Computed values

## BeP2O4F4 (C2)
PBE0 results
theoretical E_g^dir: 8.83 eV
volumetric mass density: 1.88 g cm⁻³

## CsRbBr6 (P21/m)
HSE results
theoretical E_g^dir: 3.37 eV

## Ga2As2Te5 (P-3m1, #164)
HSE results
theoretical E_g^dir: 0.71 eV

## MgSbAs (I212121)
HSE results
theoretical E_g^dir: 1.41 eV